- TiC [Fm-3m], I trapped at a vacancy of C, I next to 6 Ti and 12 C, including the vacancy's formation, I taken from I2 gas, removed C referred to the pure element: RPBE on rescaled r²SCAN geometries (remark: not checked against measurements; the small cell strains the trapped impurity, raising its energy) energy of solution ΔE_sol (ZPE not included) 6.61 eV, solution energy including r2SCAN zero-point energy 6.65 eV
- Ti2CN [I41/amd], Pt on C's site, an ordered alloy: PBEsol on r²SCAN geometries (remark: not checked against measurements) Pt impurity formation energy, referenced to bulk Pt and diamond 4.91 eV
- La dissolved interstitially in a-SiCN:H with 21% H, charge 0 e, most stable site in each amorphous cell, cell-averaged: r2SCAN (remark: not checked against measurements; the glass is a bond-switching model; the guest binds to a flaw of the glass in some cells; the glass settled further in some cells) insertion energy relative to bulk La -3.34 eV, dissolution energy with respect to a free La atom -7.27 eV
- pentatitanium trisilicide [P63/mcm], vanadium-on-Si substitution, Δμi ≤ 0 and vacancy E_f ≥ 0 as the only bounds on the rich limits, no limits from other compounds: optB86b-vdW on r²SCAN geometries (remark: not checked against measurements) dissolution energy of V from bulk V (Ti-rich) 0.87 eV, dissolution energy of V from bulk V (Si-rich) 2.93 eV
- purple plague [Fm-3m], Pd-on-Al substitution (Pd(Al)), Δμi ≤ 0 and vacancy E_f ≥ 0 as the only bounds on the rich limits, no limits from other compounds: PBEsol on r²SCAN geometries (remark: not checked against measurements) dissolution energy of Pd from bulk Pd (Au-rich) -0.18 eV, dissolution energy of Pd from bulk Pd (Al-rich) 0.49 eV
- atomic Co incorporated interstitially in silicon-rich a-SiN:H ([H] = 13 at.%), q = +1, EF = Eg/2 above the VBM, average of the lowest-energy sites of all cells: r²SCAN+rVV10 on r²SCAN geometries (remark: not checked against measurements; the glass is a bond-switching model; the glass settled further in some cells) insertion energy relative to bulk Co 1.43 eV, dissolution energy with respect to a free Co atom -3.46 eV
- zirconium nitride [Fm-3m], K-on-Zr substitution (K(Zr)): r2SCAN (remark: not checked against measurements) solution energy of K relative to bulk K and bulk Zr 4.22 eV
- added Pt atom in a-Si3N4, q = +1, EF = Eg/2 above the VBM, average of the lowest-energy sites of all cells: r²SCAN+rVV10 on r²SCAN geometries (remark: not checked against measurements; a learned potential made the glass; the guest binds to a flaw of the glass in some cells) insertion energy relative to bulk Pt 2.48 eV, dissolution energy with respect to a free Pt atom -3.63 eV
- iridium monosilicide [Pnma], Mo-on-Ir substitution (Mo(Ir)), Δμi ≤ 0 and vacancy E_f ≥ 0 as the only bounds on the rich limits, no limits from other compounds: RPBE on r²SCAN geometries (remark: not checked against measurements) dissolution energy of Mo from bulk Mo (Ir-rich) 1.32 eV, dissolution energy of Mo from bulk Mo (Si-rich) -0.01 eV
- an extra Ir atom in hydrogenated amorphous silicon carbonitride (SiCN:H) with 21% H, charge -1, Fermi level at mid-gap, mean over cells' lowest sites: HSE06 on r²SCAN geometries (remark: not checked against measurements; the glass is a bond-switching model; the guest binds to a flaw of the glass in some cells; the glass settled further in some cells) dissolution energy with respect to a free Ir atom -6.14 eV
- silicon-rich amorphous SiN:H containing 13 at.% hydrogen (modeled as Si52N56H16), one He atom, most favorable site in one cell, center to nearest glass atom 2.48 Å before insertion, shortest contact after insertion 2.51 Å for He–H: r²SCAN+rVV10 (remark: not checked against measurements; the glass is a bond-switching model) E_sol (vs. free gas, < 0 if bound) -0.03 eV, zero-point energy correction to the solution energy 0.02 eV
- added Rh atom in a-Zr2Al2O7, q = +3, EF = Eg/2 above the VBM, average of the lowest-energy sites of all cells: r2SCAN (remark: not checked against measurements; a learned potential made the glass) insertion energy relative to bulk Rh 3.25 eV, dissolution energy with respect to a free Rh atom -2.15 eV
- scandium trialuminide [Pm-3m], Y-on-Sc substitution (Y(Sc)): RPBE on r²SCAN geometries (remark: not checked against measurements) solution energy of Y relative to bulk Y and bulk Sc 0.24 eV
- CuAl2 [I4/mcm], Re on Al's site, rich limits set by the pure elements or spontaneous vacancies, ignoring other compounds: r2SCAN (remark: not checked against measurements) dissolution energy of Re from bulk Re (Cu-rich) 0.70 eV, dissolution energy of Re from bulk Re (Al-rich) 0.94 eV
- an extra Hf atom in amorphous TiSi, relaxed from the largest voids, mean over sites: RPBE on r²SCAN geometries (remark: not checked against measurements; a learned potential made the glass) insertion energy relative to bulk Hf -0.18 eV
- amorphous phase of Sc2O3, one triplet O2 molecule, most favorable site in one cell, center to nearest glass atom 1.01 Å before insertion, shortest contact after insertion 2.21 Å for O–Sc: PBE0-D3(BJ) on r²SCAN+rVV10 geometries (remark: not checked against measurements; a learned potential made the glass; bonds of the glass change; the search can miss sites where the gas takes an electron or reacts; the gas is partly an ion, which semilocal DFT favours; some of the gas's spin passes to the glass) E_sol (vs. free gas, < 0 if bound) 1.90 eV